## Fe6Co3SiGe2 (C2/m)
r2SCAN+rVV10 results
E_form: -0.11 eV atom⁻¹

## In4P2NSb (P3m1)
r²SCAN results
crystallographic density Dx: 5.433 g/cm^3
average distance from each atom to its closest neighbor: 2.443 Å
unit-cell edge length a: 4.106 Å
unit-cell edge length c: 13.76 Å
mean bond length between the N site and its 4 nearest neighbours: 2.354 Å